rVV10 predicts that WOF3 (Cmcm, No. 63) has a density of states within about 0.2 eV of the Fermi energy of 0.860 states/eV per atom.